Computed values

Q: What does r²SCAN+rVV10 give for a Cl atom (in Cl3Nb; bonded to Nb; Cl-Nb 2.31 Å) of reacted NbCl5 (split into Cl3Nb (on Al and Ru) and 2 × Cl (on Al and Ru)) on clean (110)-oriented RuAl surface (surface coverage 1.00 nm⁻²) (remark: other products may be lower)?
A: The vertical distance above the highest heavy atom of the adsorbate-free surface is 3.6 Å.

Task: estimate the detailed balance with unit sticking on rev-vdW-DF2 result for C2H6 adsorbed on Si-terminated TiSi2(111) (Strukturbericht C54) (remark: this method missed its lab check on binding energies).
Answer: common logarithm of the desorption rate coefficient k_des in s⁻¹ at 200 °C 11.9, common logarithm of the desorption rate coefficient k_des in s⁻¹ at 300 °C 12.1 and common logarithm of the desorption rate coefficient k_des in s⁻¹ at 400 °C 12.3

Q: What does r²SCAN give for three-coordinated Si bonded to one Ge, one O and one Si near the interface of HfO2/SiO2 on Si0.75Ge0.25(001) biaxially strained to Si (0.6 Å into the Si0.75Ge0.25 from interface 1, the upper (001) face of Si0.75Ge0.25 against SiO2, total charge 0, reaction: Si-H → H in one of that atom's back bonds) (remark: one path at one site in one model; the end is hardly a minimum; only H's modes are counted, with one too many at the saddle; the same calculation in HSE06 missed its lab check)?
A: The ΔE_ZPE‡ (forward, H) is -0.044 eV, the forward-barrier shift from zero-point motion with deuterium is -0.031 eV, the zero-point correction to the reverse barrier with hydrogen is -0.014 eV, the ΔE_ZPE,rev (D) is -0.010 eV, the ΔE_ZPE (reaction, H) is -0.030 eV and the ZPE(final state) − ZPE(initial state), D isotope is -0.021 eV.

Task: estimate the transition-state theory on rev-vdW-DF2//r²SCAN+rVV10 result for the reaction Hf(NMe2)4 → C8H23HfN4* + H* (by C-H scission; Hf(NMe2)4 = tetrakis(dimethylamido)hafnium) at a full inhibitor layer of pyridine (bound by pyridine → C5H4N* + ½ H2; 4.6 per nm²) on clean (110) surface of molybdenum (surface cell area 1.54 nm², p = 10 Pa) (remark: not checked against measurements; with estimated vibrations).
Answer: Arrhenius activation energy for reaction from the adsorbed state (250 °C) 2.01 eV, common logarithm of the forward reaction rate coefficient (per second, from the adsorbed state) at 250 °C -10.2 and lg of the reactive collision probability at the surface at 250 °C -24.7

Task: estimate the harmonic transition-state theory on rev-vdW-DF2 result for dissociation of adsorbed CHOH into HCO* and H* on Al-terminated Al3Ti(110) (remark: this method missed its lab check on barriers).
Answer: log10 of the rate constant of the forward reaction in s⁻¹ at 200 °C 8.6, log10 of the rate constant of the forward reaction in s⁻¹ at 300 °C 9.3, log10 of the rate constant of the forward reaction in s⁻¹ at 400 °C 9.8 and log10 of the reverse rate coefficient in s⁻¹ per surface site at 300 °C, for unit coverages of the reacting species 3.2

Q: What does B2GP-PLYP-D3(BJ)//ωB97X-D3(BJ) give for the gas-phase dissociative electron attachment e⁻ + SiH(OMe)3 → Si(OMe)3 + H⁻ (remark: not checked against measurements)?
A: The 0 K thermochemical limit for the reaction is 3.53 eV.

Task: estimate the r²SCAN-D4//ωB97X-D3(BJ) result for gaseous ZrCl3(NEtMe) (name: trichloro(ethylmethylamido)zirconium) (remark: not checked against measurements).
Answer: vertical ionisation energy (VIE) 8.81 eV, adiabatic ionization energy 8.23 eV, vertical first electron affinity 0.38 eV, AEA 1.00 eV and vertical electron detachment energy of the anion 1.48 eV

Task: estimate the HISS result for oxygen vacancy in 10:1:1 amorphous In-Ga-Zn oxide (In:Ga:Zn cation ratio) (177-atom model no. 3, EF = E_CBM, chemical potential from ½O2) (remark: a learned potential made the glass; not checked against measurements; corrected for the glass's own relaxation).
Answer: min. E_f over sites (charge state +2) 1.69 eV

Q: What does r²SCAN+rVV10 give for a β-Ga2O3 film (C2/m phase, (100) orientation, free-standing, 6 cation layers) (clean (2×1) slab, indexed to a 12.2 Å × 3.0 Å × 5.8 Å cell) (remark: this method missed its lab check)?
A: The cation layer 1–2 spacing change vs. bulk (layer 1 at surface, avg. of both sides) is -0.2 %, the cation layer 2–3 spacing change vs. bulk (layer 1 at surface, avg. of both sides) is -1.1 % and the cation layer 3–4 spacing change vs. bulk (layer 1 at surface, avg. of both sides) is -0.1 %.

Task: estimate the LAK on r²SCAN geometries result for an In atom (neighbours O at 2.05, 2.11, 2.12, 2.27 and 2.33 Å; nearest metal Zn at 3.10 Å; 2.47 Å from the defect) at interstitial H (charge 0; as H on metal; nearest metals Zn at 1.8 Å, Zn at 2.4 Å, Ga at 2.4 Å, In at 2.5 Å and In at 2.9 Å) in non-crystalline InGaZnO4 (remark: a learned potential made the glass; this form is never the stable one in HSE06).
Answer: s-like net spin within the atom's PAW radius -0.004 electrons, p-electron spin moment of the atom within its PAW sphere -0.001 electrons and local d spin magnetization in the PAW sphere 0.003 electrons

Task: estimate the RPBE//r²SCAN+rVV10 result for the etch step HBr(g) → Br (on 3 W) + H (on 3 W) (HBr breaking its H-Br bond) on bare tungsten (110) facet (cell area 1.13 nm²) (remark: not checked against measurements).
Answer: adsorption energy of the reactant in the initial state, negative when bound 0.02 eV and reaction energy with the separated reactants as the zero of energy -2.28 eV

Q: What does LAK on r²SCAN geometries give for an O atom (bonded to 4 Zn; 3.29 Å from the defect) at an O vacancy holding one H (charge +1; as H on metal; the missing O was bonded to 1 In, 1 Ga and 1 Zn; nearest metals Ga at 1.8 Å, Zn at 2.0 Å, In at 2.5 Å, Zn at 3.3 Å and In at 3.8 Å) in amorphous oxide with a metal composition of In:Ga:Zn = 5:1:6 (remark: such values missed their lab check; a learned potential made the glass)?
A: The ¹⁷O NMR quadrupolar coupling parameter C_Q is 2.26 MHz.